Computed values

compound & symmetry & case & expt. & theory & remark & result \\
\hline
TaC & P6_3/mmc & optimized from the NiAs prototype & TaC (Fm-3m): formation enthalpy -34.1 kcal/mol (298.15 K) & GGA-PBEsol & - & formation enthalpy -0.30 eV atom⁻¹ \\
Al3Pd4La & R-3m & - & - & SCAN & doubtful: it includes the strain energy of another functional's geometry & formation enthalpy -1.02 eV atom⁻¹ \\
Ga4Sc5 & C2/m & - & - & GGA-PBEsol & - & formation enthalpy -0.55 eV atom⁻¹ \\
Ca2YTe3 & P-3m1 & - & - & HISS & - & mean density of states in a window of roughly ±0.2 eV centred on E_F 0.245 states/eV per atom; G_VRH 29.57 GPa; polycrystalline Young's modulus (Hill) 73.57 GPa; stiffness matrix element C11 85.32 GPa; stiffness matrix element C12 24.46 GPa; stiffness matrix element C13 33.74 GPa \\
NbZr2HfSe8 & I4/mmm & - & - & MACE-MPA-0 (machine-learned potential) & - & lowest optical phonon frequency at Γ (imaginary shown as negative) -43.93 cm-1 \\
ZnRuBa2N & P4/mmm & - & - & r²SCAN+SOC & - & mean density of states in a window of roughly ±0.2 eV centred on E_F 0.525 states/eV per atom \\
Pd3IrY2 & R-3m & pressure: 4 GPa & - & r²SCAN & - & calculated bandgap 0.00 eV \\
wolframite-type NbInO4 & - & +0.5% axial strain in the [010] direction & - & G0W0+BSE & - & median optical transition energy E_med 8.167 eV \\